Calculated properties

crystal & case & functional & remark & result \\
\hline
gaseous CoCl(NCMe) & name: (acetonitrile)chlorocobalt & ωB97M-V//ωB97X-D3(BJ) & not checked against measurements; a ground state's spin is unsure & electron affinity (adiabatic, anion rearranged) 0.71 eV \\
gaseous Mo(CO)5(PMe3) & name: pentacarbonyl(trimethylphosphine)molybdenum & PBE0-D3(BJ)//ωB97X-D3(BJ) & not checked against measurements; more diffuse functions might bind the anion more; the ion is at best metastable; a dipole-bound anion wouldn't show in this basis & AEA 0.25 eV \\
gaseous SCl & name: sulfur monochloride & PBE0-D3(BJ)//ωB97X-D3(BJ) & this method's mean absolute error is over its lab check's limit & AEA 2.36 eV \\
gaseous ZnH(NMe2) & name: (dimethylamido)hydridozinc & B2GP-PLYP-D3(BJ)//ωB97X-D3(BJ) & not checked against measurements; the ion is at best metastable & AEA -0.29 eV; E(neutral) − E(anion) at the anion's equilibrium geometry 0.63 eV \\
gaseous Hf(OMe)3(NHMe2) & name: (dimethylamine)trimethoxohafnium & ωB97M-V//ωB97X-D3(BJ) & not checked against measurements; the ion is at best metastable & AEA -0.06 eV \\
gaseous CoS & name: cobalt monosulfide & PBE0-D3(BJ)//ωB97X-D3(BJ) & not checked against measurements; a ground state's spin is unsure & AEA 1.67 eV; E(neutral) − E(anion) at the anion's equilibrium geometry 1.76 eV \\
gaseous RuCpCl & name: chloro(cyclopentadienyl)ruthenium & CCSD(T)//ωB97X-D3(BJ) & not checked against measurements; a ground state's spin is unsure & AEA 0.80 eV; E(neutral) − E(anion) at the anion's equilibrium geometry 0.89 eV \\
gaseous SiH2(StBu) & name: (tert-butanethiolato)dihydridosilicon & ωB97M-V//ωB97X-D3(BJ) & not checked against measurements & AEA 1.78 eV \\
gaseous Rh & name: rhodium atom & ωB97M-V//ωB97X-D3(BJ) & not checked against measurements; a ground state's spin is unsure; an atom's spin-orbit lowering may be too small & AEA 1.00 eV \\
gaseous AuI & name: gold monoiodide & ωB97M-V//ωB97X-D3(BJ) & not checked against measurements & AEA 2.00 eV \\
gaseous CH2FI & name: fluoroiodomethane & CCSD(T)//ωB97X-D3(BJ) & not checked against measurements & adiabatic electron affinity (optimised anion fragmented but still loosely held together) 0.98 eV \\
gaseous SiH2(NMe3) & name: dihydrido(trimethylamine)silicon & r²SCAN-D4//ωB97X-D3(BJ) & not checked against measurements; the ion is at best metastable; a dipole-bound anion wouldn't show in this basis & adiabatic electron affinity (optimised anion fragmented but still loosely held together) 0.07 eV \\